With PBEsol, we obtain for cubic Mn3CrRu4 in Im-3m a formation energy of 0.13 eV per atom.
With PBEsol, we obtain for triclinic InGaSb2O8 in P-1 a formation energy of -1.60 eV per atom.
With LDA, we obtain for tetragonal Pb4HgS3Se2 in I4mm a formation energy of -0.47 eV per atom.
Calculations on Sc2TiPt3 in Immm with PBEsol yield a formation energy of -1.12 eV per atom.
Calculations on RbLiZnSe2 in I-4m2 with PBEsol yield a formation energy of -1.07 eV per atom.
With r2SCAN, we obtain for monoclinic CaGaAlSe2S2 in P2_1 a formation energy of -1.33 eV per atom.
Calculations on tetragonal CaAu2GaAl in I-4m2 with r2SCAN yield a formation energy of -0.63 eV per atom.
With MS-PBEl, we obtain for tetragonal barium aluminum tantalate (Ba2AlTaO6) in P4/mmm (remark: doubtful: it includes the strain energy of another functional's geometry) a formation energy of -2.92 eV per atom.
Calculations on NiGa2O4 in P-3m1 with r²SCAN+rVV10 yield a formation energy of -1.78 eV per atom.
With BLYP, we obtain for tetragonal LaRu2GeP in I4mm (remark: doubtful: it includes the strain energy of another functional's geometry) a formation energy of -0.76 eV per atom.
With r2SCAN, we obtain for trigonal GaB2NP2 in P3m1 a formation energy of -0.51 eV per atom.
Calculations on tetragonal CsGaTe2 in P4_2/m with HSE06 (remark: doubtful: it includes the strain energy of another functional's geometry) yield a formation energy of -0.82 eV per atom.
Calculations on orthorhombic TaMoRhPt in Pmmm with r2SCAN yield a formation energy of -0.50 eV per atom.
With PET-OMat-S+D3(BJ) (machine-learned potential), we obtain for trigonal SiGeBi2Se6 in P31m a formation energy of -0.36 eV per atom.
With PET-OMat-S (machine-learned potential), we obtain for monoclinic Sc3HfZr2Ni6 in C2/m a formation energy of -0.45 eV per atom.
Calculations on YCuW2O8 in P-1 with HSE06 yield a formation energy of -2.31 eV per atom.
Calculations on tetragonal TiPtPd2 in P4/mmm with r2SCAN yield a formation energy of -0.77 eV per atom.
With MACE-MPA-0 (machine-learned potential), we obtain for tetragonal CaAuZn2Si in I4mm a formation energy of -0.45 eV per atom.
Calculations on Mg2ZnTe3 in P-3m1 with WC (remark: doubtful: it includes the strain energy of another functional's geometry) yield a formation energy of -0.58 eV per atom.
With BEEF-vdW, we obtain for orthorhombic Li2MgIr3Ni3Ga3 in Imm2 a formation energy of -0.39 eV per atom.
Calculations on PtNiGe2 in Pmc21 with PBEsol yield a formation energy of -0.44 eV per atom.
Calculations on WCu2 in I4/mmm with RPA@r²SCAN yield a formation energy of 0.29 eV per atom.
With PBEsol, we obtain for tetragonal Hf2Au3 in P4/nmm a formation energy of -0.61 eV per atom.
With PET-OMat-S (machine-learned potential), we obtain for tetragonal CaMg2Au3 in P4/mmm a formation energy of -0.66 eV per atom.
Calculations on tetragonal GaTiO in P4/nmm with rVV10 yield a formation energy of -1.25 eV per atom.
Calculations on B7NP6 in I-4m2 with r2SCAN yield a formation energy of -0.40 eV per atom.
Calculations on Ga2BAs2Sb in Imm2 with LDA yield a formation energy of -0.08 eV per atom.
With PBEsol, we obtain for YNiAgZn in R3m a formation energy of -0.27 eV per atom.
Calculations on monoclinic BaSrBi2O2Se3 in Cm with LDA yield a formation energy of -1.71 eV per atom.
With PBEsol, we obtain for ZnSnCl6 in R-3 a formation energy of -0.99 eV per atom.
With r2SCAN, we obtain for rhombohedral In3B4P6As in R3m a formation energy of 0.04 eV per atom.
With r2SCAN, we obtain for monoclinic Y3Zn2CdIn6 in C2/m a formation energy of -0.47 eV per atom.